Calculations on Bi replacing Si (next to 1 Mo, 2 Nb, 9 Si and 2 Ti) in TiNb2MoSi8 [C222, #21] (with 12.5% bismuth) with r²SCAN yield a DOS within ~0.4 eV of EF of 0.347 states/eV per atom. With GGA-PBEsol, we obtain for Al replacing Co (next to 4 Co, 4 Ni and 4 Pt) in FeCo3PtNi3 [P-4m2, #115] (substitution level 1/12) a DOS within ~0.4 eV of EF of 1.090 states/eV per atom, a spin polarization near the Fermi level of -53.53 %, a M_tot per cell of 36.87 Bohr magnetons and a highest spin magnetic moment among all atomic sites of 2.646 Bohr magnetons. With GGA-PBEsol, we obtain for Zr replacing Ti in TiAu2 [I4/mmm, #139] (substitution level 1/9) a DOS within ~0.4 eV of EF of 0.661 states/eV per atom, a spin polarization near the Fermi level of 20.26 %, a M_tot per cell of 2.669 Bohr magnetons and a highest spin magnetic moment among all atomic sites of 0.311 Bohr magnetons. With PW91, we obtain for O replacing N (site 2 of 6) in TaWN2 [Pmm2, #25] (with 8.33% oxygen) a DOS within ~0.4 eV of EF of 0.414 states/eV per atom.